Calculations on a (001)-oriented surface of gamma-tellurium(IV) oxide (8.8 Å film) with DFT-PBE yield an average nearest-neighbor distance of 1.882 Å, a slab thickness d between the centres of the outermost atoms of 8.606 Å and a minimum distance between any two atoms of 1.814 Å.
Calculations on a Sb<sub>Se</sub> center (site 1 of 3) in Ga<sub>4</sub>Se<sub>3</sub>S (space group #156) (under +2% of biaxial strain in the (0001) plane, 1 in 12) with PBE+D3(BJ) (remark: doubtful) yield a net spin magnetic moment per cell of 0.207 μB and a largest local magnetic moment (spin contribution) of 0.041 μB.